| Formula | Method | Remark | Thermodynamic threshold energy at 0 K [eV] |
|---|---|---|---|
| gas-phase DI channel e⁻ + SiFCl2 → 2e⁻ + SiFCl⁺ + Cl | PBE0-D3(BJ)//ωB97X-D3(BJ) | not checked against measurements | 12.87 |
| SiH2Cl⁻ + I dissociation channel of electron attachment to an isolated SiH2ClI molecule | ωB97M-V//ωB97X-D3(BJ) | not checked against measurements | 1.21 |
| dissociative attachment process e + CF2ClI → I⁻ + CF2Cl in the gas phase | ωB97M-V//ωB97X-D3(BJ) | not checked against measurements | -0.88 |
| gas-phase dissociative ionization e⁻ + MoMeF3 → MoF3 + CH3⁺ + 2 e⁻ | ωB97M-V//ωB97X-D3(BJ) | not checked against measurements | 11.99 |
| dissociative ionization of gaseous CoH(CO)2 to CoH(CO)⁺ + CO + 2e⁻ by electron impact | ωB97M-V//ωB97X-D3(BJ) | not checked against measurements; a ground state's spin is unsure | 8.90 |
| gas-phase dissociative electron attachment e⁻ + Sb(SiMe3) → Sb + SiMe3⁻ | r2SCAN-D4//ωB97X-D3(BJ) | not checked against measurements | 1.57 |
| dissociative attachment process e + SiF2(OH)2 → F⁻ + SiF(OH)2 in the gas phase | B2GP-PLYP-D3(BJ)//ωB97X-D3(BJ) | not checked against measurements | 3.63 |
| the gas-phase dissociative ionization e⁻ + BiPh → Bi + Ph⁺ + 2 e⁻ | r2SCAN-D4//ωB97X-D3(BJ) | not checked against measurements | 10.38 |
| dipolar dissociation (DD) channel e⁻ + BH2Br → H⁻ + [BHBr]⁺ + e⁻ (gas phase) | PBE0-D3(BJ)//ωB97X-D3(BJ) | not checked against measurements | 11.27 |
| dipolar dissociation (DD) channel e⁻ + CFCl → Cl⁻ + [CF]⁺ + e⁻ (gas phase) | CCSD(T)//ωB97X-D3(BJ) | not checked against measurements | 8.92 |
| gas-phase dissociative ionization e⁻ + GeMe3(tBu) → GeMe2(tBu)⁺ + CH3 + 2 e⁻ | PBE0-D3(BJ)//ωB97X-D3(BJ) | not checked against measurements | 9.43 |
| IrOCl2⁻ + O dissociation channel of electron attachment to an isolated IrO2Cl2 molecule | ωB97M-V//ωB97X-D3(BJ) | not checked against measurements; unsure, as CCSD(T) disagrees | 0.00 |
| gas-phase dissociative ionization e⁻ + HfMeF2 → HfF2 + CH3⁺ + 2 e⁻ | ωB97M-V//ωB97X-D3(BJ) | not checked against measurements; the spin-orbit correction may lower a closed shell slightly too much | 12.68 |
| electron-induced heterolytic cleavage of gas-phase Zn(OSiH3) into the Zn cation and the SiH3O anion | B2GP-PLYP-D3(BJ)//ωB97X-D3(BJ) | not checked against measurements | 8.24 |
| dissociative attachment process e + MoSCl → Cl⁻ + MoS in the gas phase | r2SCAN-D4//ωB97X-D3(BJ) | not checked against measurements | 0.89 |
| gas-phase ion-pair formation e⁻ + SiF(OMe) → Si(OMe)⁺ + F⁻ + e⁻ | ωB97M-V//ωB97X-D3(BJ) | not checked against measurements | 9.28 |